First-principles data

NbV2 (Fd-3m), spin-orbit: if heavy; linear response in r²SCAN; r2SCAN electron-phonon coupling constant λ including any spin-orbit correction 1.09
Li2CuSi2 (I41/amd), spin-orbit: if heavy; linear response in r²SCAN; r2SCAN electron-phonon coupling constant λ including any spin-orbit correction 0.30
LiAl<sub>3</sub> (R-3m, no. 166), spin-orbit: if heavy; linear response in r²SCAN; r2SCAN electron-phonon coupling constant λ including any spin-orbit correction 0.51
LaRuRh<sub>2</sub>Si<sub>2</sub> (Imma, no. 74), spin-orbit: if heavy; linear response in r²SCAN; r2SCAN electron-phonon coupling constant λ including any spin-orbit correction 0.42
Sc<sub>3</sub>BN (R-3m, no. 166), spin-orbit: if heavy; linear response in r²SCAN; r2SCAN electron-phonon coupling constant λ including any spin-orbit correction 0.36
Fe<sub>5</sub>AlSi<sub>4</sub> (P4/mmm, no. 123); linear response in r²SCAN; r2SCAN electron-phonon coupling constant λ including any spin-orbit correction 0.07
Al2B3 (R-3m), spin-orbit: if heavy; linear response in r²SCAN; r2SCAN electron-phonon coupling constant λ including any spin-orbit correction 0.55